Calculated properties

According to LAK with a full core hole on r2SCAN geometries, an O atom (neighbours Ga at 1.84 Å (which has 4 O), Ga at 1.90 Å (4 O), In at 2.11 Å (5 O); 2.45 Å from the defect) at an O vacancy (charge +2; the missing O was bonded to 2 In and 2 Ga; nearest metals Ga at 2.3 Å, In at 2.4 Å, Ga at 2.4 Å, In at 2.4 Å and Ga at 3.3 Å) in amorphous In-Ga oxide (In:Ga = 1:2) (remark: such values missed their lab check; a learned potential made the glass) has a defect-induced shift of the same atom's O K-edge onset of -0.18 eV and a centre-of-gravity shift of the O K-edge absorption spectrum with respect to the same atom in the defect-free cell of -0.46 eV. At the r2SCAN with half a core hole level, an O atom (neighbours Ga at 1.82 Å (which has 4 O), Ga at 1.97 Å (4 O), In at 2.10 Å (5 O); 2.28 Å from the defect) at an O vacancy (charge +2; the missing O was bonded to 1 In and 2 Ga; nearest metals Ga at 2.2 Å, In at 2.3 Å, Ga at 2.7 Å, Ga at 2.9 Å and Ga at 3.3 Å) in amorphous In-Ga-O with In:Ga = 1:5 (remark: such values missed their lab check; a learned potential made the glass) shows a defect-induced shift of the same atom's O K-edge onset of -0.80 eV and a centre-of-gravity shift of the O K-edge absorption spectrum with respect to the same atom in the defect-free cell of -0.25 eV. According to r2SCAN with half a core hole, an O atom (neighbours Ga at 1.87 Å (which has 4 O), In at 2.03 Å (5 O), In at 2.19 Å (5 O); 2.39 Å from the defect) at an O vacancy (charge +2; the missing O was bonded to 1 In and 2 Zn; nearest metals Zn at 2.2 Å, In at 2.4 Å, Zn at 3.0 Å, Ga at 3.1 Å and Ga at 3.2 Å) in amorphous InGaZnO₄ with a low mass density of 5.24 g cm⁻³ (remark: such values missed their lab check; a learned potential made the glass) has a defect-induced shift of the same atom's O K-edge onset of -0.90 eV and a centre-of-gravity shift of the O K-edge absorption spectrum with respect to the same atom in the defect-free cell of -0.48 eV. According to r2SCAN with half a core hole, an O atom (neighbours Ga at 1.87 Å (which has 4 O), Ga at 1.90 Å (3 O), Zn at 2.05 Å (4 O); 2.06 Å from the defect) at an O vacancy (charge 0; the missing O was bonded to 2 Ga and 1 Zn; nearest metals Ga at 1.4 Å, Zn at 1.9 Å, Ga at 2.0 Å, Ga at 3.3 Å and Ga at 3.4 Å) in amorphous Ga-Zn-O with Ga:Zn = 1:1 (remark: such values missed their lab check; a learned potential made the glass) has a defect-induced shift of the same atom's O K-edge onset of -0.72 eV and a centre-of-gravity shift of the O K-edge absorption spectrum with respect to the same atom in the defect-free cell of -0.62 eV. At the LAK with a full core hole on r2SCAN geometries level, an O atom (neighbours Ga at 1.87 Å (which has 4 O), In at 2.08 Å (5 O), In at 2.19 Å (6 O); 3.76 Å from the defect) at an O vacancy (charge 0; the missing O was bonded to 2 In, 1 Ga and 1 Zn; nearest metals Zn at 1.5 Å, Ga at 1.6 Å, In at 2.7 Å, In at 2.7 Å and Zn at 3.2 Å) in amorphous In-Ga-Zn-O (In:Ga:Zn = 2:1:2) (remark: such values missed their lab check; a learned potential made the glass) shows a defect-induced shift of the same atom's O K-edge onset of -0.32 eV and a centre-of-gravity shift of the O K-edge absorption spectrum with respect to the same atom in the defect-free cell of 0.12 eV. According to r2SCAN with a full core hole, an O atom (of a hydroxyl; neighbours In at 2.12 Å (which has 5 O), In at 2.21 Å (6 O); H at 0.993 Å; 0.99 Å from the defect) at interstitial H (charge +1; as a hydroxyl; nearest metals In at 2.6 Å, In at 2.7 Å, In at 2.8 Å, In at 2.9 Å and In at 3.1 Å) in amorphous In-Zn-O with In:Zn = 5:1 (remark: such values missed their lab check; a learned potential made the glass) has a defect-induced shift of the same atom's O K-edge onset of 1.79 eV and a centre-of-gravity shift of the O K-edge absorption spectrum with respect to the same atom in the defect-free cell of 1.03 eV. According to LAK with a full core hole on r2SCAN geometries, an O atom (neighbours In at 2.07 Å (which has 4 O), In at 2.11 Å (5 O), In at 2.14 Å (5 O); 2.1 Å from the defect) at an O vacancy (charge +2; the missing O was bonded to 4 In; nearest metals In at 2.2 Å, In at 2.6 Å, In at 2.7 Å, In at 2.8 Å and In at 3.6 Å) in In₂O₃ in the amorphous phase (remark: such values missed their lab check; a learned potential made the glass; includes a lasting rearrangement of the glass) has a defect-induced shift of the same atom's O K-edge onset of 0.19 eV and a centre-of-gravity shift of the O K-edge absorption spectrum with respect to the same atom in the defect-free cell of -0.26 eV. According to r2SCAN with a full core hole, an O atom (neighbours Ga at 1.86 Å (which has 5 O), Zn at 1.87 Å (4 O), Zn at 1.91 Å (4 O); 2.98 Å from the defect) at an O vacancy (charge +2; the missing O was bonded to 1 Ga and 3 Zn; nearest metals Zn at 1.7 Å, Ga at 2.3 Å, Ga at 2.6 Å, Zn at 2.8 Å and Zn at 2.8 Å) in amorphous In-Ga-Zn-O (In:Ga:Zn = 1:3:6) (remark: such values missed their lab check; a learned potential made the glass; includes a lasting rearrangement of the glass) has a defect-induced shift of the same atom's O K-edge onset of -0.51 eV and a centre-of-gravity shift of the O K-edge absorption spectrum with respect to the same atom in the defect-free cell of 0.24 eV. According to LAK with a full core hole on r2SCAN geometries, an O atom (neighbours Ga at 1.90 Å (which has 4 O), Ga at 1.99 Å (5 O), In at 2.14 Å (6 O), In at 2.60 Å (5 O); 2.51 Å from the defect) at an O vacancy (charge 0; the missing O was bonded to 1 In and 2 Ga; nearest metals Ga at 1.3 Å, In at 1.9 Å, Ga at 2.0 Å, Zn at 3.3 Å and Ga at 3.4 Å) in amorphous In-Ga-Zn-O (In:Ga:Zn = 1:4:1) (remark: such values missed their lab check; a learned potential made the glass) has a defect-induced shift of the same atom's O K-edge onset of -0.59 eV and a centre-of-gravity shift of the O K-edge absorption spectrum with respect to the same atom in the defect-free cell of -0.11 eV. At the r2SCAN with half a core hole level, an O atom (of a hydroxyl; neighbours In at 2.16 Å (which has 6 O), In at 2.22 Å (5 O), In at 2.46 Å (6 O); H at 0.970 Å; 0.97 Å from the defect) at interstitial H (charge +1; as a hydroxyl; nearest metals In at 2.5 Å, In at 2.6 Å, In at 2.6 Å, In at 2.8 Å and In at 3.1 Å) in amorphous In-Ga-Zn-O (In:Ga:Zn = 10:1:1) (remark: such values missed their lab check; a learned potential made the glass; includes a lasting rearrangement of the glass) shows a defect-induced shift of the same atom's O K-edge onset of 1.82 eV and a centre-of-gravity shift of the O K-edge absorption spectrum with respect to the same atom in the defect-free cell of 1.21 eV. According to LAK with a full core hole on r2SCAN geometries, an O atom (neighbours Ga at 1.80 Å (which has 4 O), Ga at 1.89 Å (3 O), Zn at 1.94 Å (4 O); 3.0 Å from the defect) at an O vacancy (charge 0; the missing O was bonded to 1 In, 1 Ga and 1 Zn; nearest metals Zn at 1.5 Å, Ga at 1.7 Å, In at 2.5 Å, In at 3.1 Å and Ga at 3.4 Å) in amorphous In-Ga-Zn oxide (In:Ga:Zn = 3:2:1) (remark: such values missed their lab check; a learned potential made the glass) has a defect-induced shift of the same atom's O K-edge onset of -0.48 eV and a centre-of-gravity shift of the O K-edge absorption spectrum with respect to the same atom in the defect-free cell of 0.08 eV. According to LAK with a full core hole on r2SCAN geometries, an O atom (neighbours In at 2.13 Å (which has 5 O), In at 2.22 Å (5 O), In at 2.25 Å (5 O), In at 2.31 Å (6 O); 2.76 Å from the defect) at an O vacancy (charge +2; the missing O was bonded to 3 In; nearest metals In at 2.2 Å, In at 2.2 Å, In at 2.8 Å, In at 3.3 Å and In at 3.6 Å) in amorphous In-Zn oxide (In:Zn = 2:1) (remark: such values missed their lab check; a learned potential made the glass; includes a lasting rearrangement of the glass) has a defect-induced shift of the same atom's O K-edge onset of -0.49 eV and a centre-of-gravity shift of the O K-edge absorption spectrum with respect to the same atom in the defect-free cell of 0.03 eV. According to r2SCAN with half a core hole, an O atom (neighbours Ga at 1.83 Å (which has 4 O), Ga at 1.88 Å (4 O), Zn at 2.06 Å (4 O); 2.06 Å from the defect) at an O vacancy (charge +2; the missing O was bonded to 3 Ga; nearest metals Ga at 2.1 Å, Ga at 2.1 Å, Ga at 2.6 Å, Ga at 2.8 Å and Zn at 2.9 Å) in amorphous Ga-Zn-O with Ga:Zn = 2:1 (remark: such values missed their lab check; a learned potential made the glass) has a defect-induced shift of the same atom's O K-edge onset of -0.33 eV and a centre-of-gravity shift of the O K-edge absorption spectrum with respect to the same atom in the defect-free cell of -0.37 eV.